Computed values

monoclinic ordered AgTa<sub>0.5</sub>Nb<sub>0.5</sub>O<sub>3</sub> [C2/c] by PW91 → computed bandgap 2.3 eV